Compound & Case & Functional & Result \\
\hline
SiH3(NMe2) adsorbed on α-quartz SiO2(10-10) with 7.6 vicinal silanols per nm² & associative (non-dissociative) adsorption at 0.76 nm⁻² & r2SCAN+rVV10 & shortest hydrogen bond (O-H···N, from the surface's H to the acceptor) 1.57 Å; largest change in Si-N bond length on adsorption 0.039 Å; largest change in C-N bond length on adsorption 0.023 Å \\
NH2 adsorbed on AlN(10-10), with one NH2 on each top Al and one H on each top N & associative (non-dissociative) adsorption at 1.08 nm⁻² & r2SCAN+rVV10 & shortest hydrogen bond (N-H···N, from the surface's H to the acceptor) 2.16 Å; largest change in N-H bond length on adsorption -0.003 Å \\